Computed values

compound & symmetry & system & theory & remark & γ_surf [J/m²] \\
\hline
(0001) CaMg2Bi2 surface & P-3m1, No. 164 & slab thickness = 7.6 Å & WC & doubtful: it includes the strain energy of another functional's geometry & 0.56 \\
(110) Li4SrN2 surface & I4_1/amd, No. 141 & slab thickness = 6.7 Å & SCAN & doubtful: it includes the strain energy of another functional's geometry & 1.54 \\
MgCd3Te4 & R3m & (11-20) surface, 4.6 Å film & PET-OMat-S (machine-learned potential) & - & 0.18 \\
(100) PtGe2 surface & Pnnm, No. 58 & slab thickness = 5.8 Å & PBEsol & - & 1.67 \\
MnS & Fm-3m & (110) surface, 6.8 Å film & PBEsol & doubtful: it includes the strain energy of another functional's geometry & 0.99 \\
(11-20) InAlPSb surface & P3m1, No. 156 & slab thickness = 8.5 Å & PET-OMat-S (machine-learned potential) & - & 0.23 \\
hexagonal La2O3 & P-3m1 & (0001) surface, 12.1 Å film & LDA (VWN) & doubtful: it includes the strain energy of another functional's geometry & 0.95 \\
(010) TaNb5P6 surface & Imm2, No. 44 & slab thickness = 10.0 Å & PET-MAD-S 1.6 (machine-learned potential) & - & 2.70 \\
(100) PdNiSi2 surface & Pmn2_1, No. 31 & slab thickness = 11.9 Å & SevenNet-l3i5 (machine-learned potential) & - & 1.44 \\
(010) NbSn2 surface & Fddd, No. 70 & slab thickness = 7.4 Å & PET-OMat-S (machine-learned potential) & - & 1.10 \\
(11-20) WP surface & P-6m2, No. 187 & slab thickness = 11.3 Å & PBEsol & - & 2.63 \\
(10-10) Re2C surface & P6_3/mmc, No. 194 & slab thickness = 7.4 Å & PBEsol+SOC & doubtful: it includes the strain energy of another functional's geometry & 3.87 \\
(11-20) ordered Ga0.5Al0.5N surface & P3m1, No. 156 & slab thickness = 7.9 Å & revPBE & doubtful: it includes the strain energy of another functional's geometry & 1.96 \\
ScGaN2 & Fd-3m & (001) surface, 4.4 Å film & PBEsol & - & 1.02 \\
(110) LiRhAl2 surface & Fm-3m, No. 225 & slab thickness = 8.5 Å & r2SCAN & doubtful: it includes the strain energy of another functional's geometry & 1.41 \\
PbSnSTe & R3m & (11-20) surface, 6.5 Å film & SevenNet-l3i5 (machine-learned potential) & - & 0.34 \\
(001) C49 HfGe2 surface & - & slab thickness = 9.4 Å & vdW-DF & doubtful: it includes the strain energy of another functional's geometry & 0.89 \\
BN & F-43m & (110) surface, 11.5 Å film & PBE & - & 2.80 \\
Ti2Ni2GeSi & Pmn21 & (100) surface, 7.3 Å film & PBE & doubtful: it includes the strain energy of another functional's geometry & 2.42 \\
(010) SrSO3 surface & P2_1/m, No. 11 & slab thickness = 13.1 Å & PBEsol & - & 0.58 \\
(010) Rb2Cs2Se3S3 surface & Cm, No. 8 & slab thickness = 15.9 Å & LDA & doubtful: it includes the strain energy of another functional's geometry & 0.29 \\
(100) Ge2Si5C surface & I-4, No. 82 & slab thickness = 5.3 Å & PET-OMat-S (machine-learned potential) & - & 1.10 \\
(110) Zr2CN surface & P4/mmm, No. 123 & slab thickness = 4.6 Å & r2SCAN & doubtful: it includes the strain energy of another functional's geometry & 1.71 \\
Ga4AlP5 & Imm2 & (100) surface, 7.8 Å film & PBE & - & 0.78 \\
(11-20) ordered NiP0.5As0.5 surface & P-6m2, No. 187 & slab thickness = 7.0 Å & LDA & doubtful: it includes the strain energy of another functional's geometry & 0.94 \\
(0001) ilmenite-type MgTiO3 surface & - & slab thickness = 18.5 Å & LDA & doubtful: it includes the strain energy of another functional's geometry & 1.28 \\
(0001) Mo3Sn surface & P6_3/mmc, No. 194 & slab thickness = 4.7 Å & PBEsol & - & 1.73 \\
CdS & P63mc & (10-10) surface, 10.9 Å film & TPSS & doubtful: it includes the strain energy of another functional's geometry & 0.40 \\
(11-20) InBPAs surface & P3m1, No. 156 & slab thickness = 3.7 Å & vdW-DF-C09 & doubtful: it includes the strain energy of another functional's geometry & 0.50 \\
(11-20) PtAg surface & P-6m2, No. 187 & slab thickness = 8.4 Å & PBE & - & 1.36 \\
Hf2Zr2C3N & R-3m & (11-20) surface, 4.9 Å film & PBEsol & - & 3.68 \\
(110) Mn2V2O7 surface & C2/m, No. 12 & slab thickness = 5.0 Å & MACE-MPA-0 (machine-learned potential) & - & 0.47 \\